Computed values

NaAs (P4/mmm) by LAK => mean density of states in a window of roughly ±0.2 eV centred on E_F 0.259 states/eV per atom, mean carrier speed at the Fermi energy 12.68 10⁵ m/s
CsCl-type HfOs by r²SCAN => mean density of states in a window of roughly ±0.2 eV centred on E_F 0.130 states/eV per atom
CuNi (P-6m2), at 5 GPa by GGA-PBE (remark: doubtful) => mean density of states in a window of roughly ±0.2 eV centred on E_F 0.844 states/eV per atom, spin polarization P close to the Fermi level -17.32 %, largest on-site spin moment 0.143 μ_B
ZrTaSiGe (Pmm2), -1% equibiaxial strain in (010) by GGA-PBEsol => mean density of states in a window of roughly ±0.2 eV centred on E_F 0.432 states/eV per atom, strain-induced change in total energy 2.085 meV/atom, mean biaxial stress (tension positive) -1.819 GPa
TiH2 (Fm-3m), on the lattice of ZrH2 by GGA-PBE => mean density of states in a window of roughly ±0.2 eV centred on E_F 0.761 states/eV per atom, mean carrier speed at the Fermi energy 1.601 10⁵ m/s, c11 51.22 GPa, c12 38.84 GPa, c44 -12.78 GPa, Voigt–Reuss–Hill shear modulus 4.08 GPa
FeCo (Pm-3m), at the lattice parameters of FePd by rev-vdW-DF2 => mean density of states in a window of roughly ±0.2 eV centred on E_F 0.790 states/eV per atom, mean carrier speed at the Fermi energy 3.287 10⁵ m/s, spin polarization P close to the Fermi level -59.95 %, largest on-site spin moment 2.954 μ_B [measured: unstrained Fe0.5Co0.5 (alloy): ordered moment 2.9 μB (for Fe, neutron diffraction)]
AlCu (Pmmn) by r²SCAN => mean density of states in a window of roughly ±0.2 eV centred on E_F 0.221 states/eV per atom, mean carrier speed at the Fermi energy 8.819 10⁵ m/s
Ru2CuNi (Pmmm), +1.5% biaxial strain in the (001) plane by GGA-PBEsol => mean density of states in a window of roughly ±0.2 eV centred on E_F 1.142 states/eV per atom, mean carrier speed at the Fermi energy 3.380 10⁵ m/s, strain-induced change in total energy 3.589 meV/atom, mean biaxial stress (tension positive) 3.415 GPa